Relaxed structures from a DFT study of a free-standing 1.46 nm thick (110) film of OsSi (Pm-3m); 7 atomic layers

They can include metastable forms, forms that only their symmetry keeps from distorting, and reference structures, such as a clean host or a free molecule. Many lattices were held, and may come from another functional.

A film (7 Os and 7 Si atoms), relaxed in PBEsol:
14
Lattice="2.9396 0 0 0 4.1573 0 0 0 27.5" pbc="T T F"
Si 1.455 0.006 7.428
Os 2.916 2.083 7.602
Si 1.48 2.082 9.546
Os 0.093 0.003 9.629
Si 1.487 0.001 11.653
Os 2.908 2.08 11.662
Os 0.001 0 13.734
Si 1.47 2.079 13.734
Os 0.03 2.076 15.806
Si 1.453 4.155 15.815
Os 2.85 4.154 17.839
Si 1.458 2.075 17.922
Os 0.019 2.073 19.867
Si 1.481 4.151 20.041

A film (7 Os and 7 Si atoms), relaxed in PBEsol:
14
Lattice="2.9396 0 0 0 4.1573 0 0 0 27.5" pbc="T T F"
Si 1.47 0 7.443
Os 0 2.079 7.619
Os 0 0 9.646
Si 1.47 2.079 9.563
Si 1.47 0 11.667
Os 0 2.079 11.679
Os 0 0 13.75
Si 1.47 2.079 13.75
Si 1.47 0 15.833
Os 0 2.079 15.821
Os 0 0 17.854
Si 1.47 2.079 17.937
Os 0 2.079 19.881
Si 1.47 0 20.057

A film (7 Os and 7 Si atoms), relaxed in r2SCAN:
14
Lattice="2.9396 0 0 0 4.1573 0 0 0 27.5" pbc="T T F"
Si 1.455 0.004 7.444
Os 2.912 2.082 7.593
Si 1.48 2.081 9.544
Os 0.09 0.003 9.626
Si 1.485 0.001 11.655
Os 2.904 2.08 11.66
Os 0.001 0 13.734
Si 1.47 2.078 13.734
Os 0.035 2.077 15.808
Si 1.455 4.155 15.813
Os 2.851 4.154 17.843
Si 1.459 2.075 17.924
Os 0.024 2.074 19.876
Si 1.482 4.153 20.024
